DFT results

* rocksalt LaAs (#225): DFT-PBE (remark: doubtful) density of states within about 0.4 eV of the Fermi level 0.130 states/eV per atom
* monoclinic intermetallic PtCu (#12): DFT-r2SCAN calculated band gap 0.00 eV
* cubic palladium selenide (PdSe₂) (#205), bromine substituting for selenium, substituted fraction x = 1/16: DFT-PBE (remark: doubtful: it includes the strain energy of another functional's geometry) substitution energy 0.28 eV
* LiFe6Ge4 (R-3m), (10-11) surface, 8.4 Å film: DFT-PBEsol (remark: not the ground state) surface energy 1.83 J/m²
* monoclinic ordered Mg₀.₅Zn₀.₅Cl₂ (#12): HSE06@PBE calculated smallest direct gap 5.915 eV
* trigonal ordered In₀.₅Ga₀.₅N(112̄0) surface (#156), 5.0 Å thick film: PBE+D4 (remark: doubtful: it includes the strain energy of another functional's geometry) surface energy 1.71 J/m²
* BaCo2As2 (I4/mmm), (101) surface, 3.7 Å film: DFT-PBEsol work function 4.23 eV
* YFe2Si2 (I4/mmm), (100) surface, 7.8 Å film: DFT-PBEsol (remark: doubtful) work function 4.45 eV
* monoclinic Bi₃SbTe₆ (#8): PBE+D3(BJ) calculated gap between filled and empty levels 0.167 eV
* trigonal indium gallium aluminum nitride (In₂GaAl₃N₆) (#157), zinc substituting for indium, substituted fraction x = 1/6: DFT-PBEsol (remark: doubtful: it includes the strain energy of another functional's geometry) substitution energy 1.01 eV
* trigonal Mg₂AsI(112̄0) surface (#156), 4.1 Å thick film: DFT-PBEsol electron affinity 3.77 eV
* tetragonal calcium arsenide (Ca₂As) (#139), (100) surface plane, 4.6 Å thick film: DFT-PBE surface energy 0.41 J/m²
* monoclinic intermetallic TiW₂(001) surface (#12), 9.0 Å thick film: r2SCAN+SOC work function 3.26 eV
* hafnium oxide (HfO₂), (100)-oriented film, ~10 Å thick, outermost O replaced by Se: DFT-PBE ionization potential 5.67 eV
* Pt4S2SbSe5 (Pm), middle pair: DFT-PBE (remark: doubtful: it includes the strain energy of another functional's geometry) interaction energy of the pair (negative for attraction) 0.048 eV
* ZrMoIr2Si2 (Pmn21): DFT-PBEsol density of states within about 0.4 eV of the Fermi level 0.570 states/eV per atom
* hexagonal Hf₃AsPS₃ (#174): revPBE density of states within about 0.4 eV of the Fermi level 0.173 states/eV per atom
* MgCd4Se3Te2 (R3m): PBE+D4 (remark: doubtful: it includes the strain energy of another functional's geometry) energy of formation -0.58 eV per atom
* monoclinic AgAlSb₄O₁₂ (#10), tin substituting for antimony (site 2 of 2), x_Sn = 25%: r2SCAN+D3(BJ) (remark: doubtful) density of states within about 0.4 eV of the Fermi level 0.180 states/eV per atom
* tetragonal titanium tin oxide (TiSnO₄) (#119): rigid-ion Morse (force field) bulk modulus 178 GPa
* tetragonal intermetallic ZrTi₂Ga₄ (#139), neutral vacancy on the titanium sublattice, calculated in a cell of 28 atoms: DFT-r2SCAN density of states within about 0.4 eV of the Fermi level 0.610 states/eV per atom
* tetragonal intermetallic CoPtAl₂ (#123): SevenNet-0 (machine-learned potential) volume 13.1 Å³ per atom
* orthorhombic intermetallic AuAg(010) surface (#59), 6.1 Å thick film: PBE+D3(BJ) calculated band gap 0.00 eV
* monoclinic ordered Hf₀.₂₅Zr₀.₂₅Ti₀.₅Si (#6), indium substituting for silicon (site 3 of 4), x_In = 12.5%: DFT-PBE lattice constant a 5.230 Å, lattice constant b 3.789 Å, lattice constant c 6.820 Å, mean distance from the doped site to its 9 nearest neighbours 2.805 Å, change in volume per atom 4.285 %
* Co, (111)-oriented film, ~8 Å thick, outermost Co replaced by Ni: DFT-PBE net moment 1.18 μB per atom
* monoclinic Ta₃S₅Te (#8), 2D sheet, 2-layer stack: optB88-vdW (remark: doubtful) work function 5.51 eV
* PdCuSn2 (Pnnm): DFT-PBE density of states within about 0.2 eV of the Fermi level 0.383 states/eV per atom
* rhombohedral GaBP₂ (#160), silicon substituting for gallium, substituted fraction x = 1/7: r2SCAN+D3(BJ) lattice constant a 3.484 Å, lattice constant c 17.57 Å, mean distance from the doped site to its 4 nearest neighbours 2.209 Å, change in volume per atom -1.454 %
* MgGe2Br6 (P-3m1), neutral Br vacancy (site 2 of 3), 36-atom cell: LAK net spin moment of the cell 1 μB, largest spin moment on one atom 0.152 μB
* orthorhombic SrCaTiMnO₆ (#47): SevenNet-l3i5+D3(BJ) (machine-learned potential) (remark: doubtful: the cell and its end members may not have kept one structure) energy of mixing from Sr2TiMnO6 and Ca2TiMnO6 in the P4/mmm structure 0.426 meV/atom
* Mo2S3Se (P21/m), sheet, 1 layer: LAK (remark: doubtful) ionization potential 5.72 eV
* tetragonal lithium barium nitride (Li₄BaN₂) (#141), (110) surface plane, 6.8 Å thick film: PET-OMat-S (machine-learned potential) surface energy 1.06 J/m²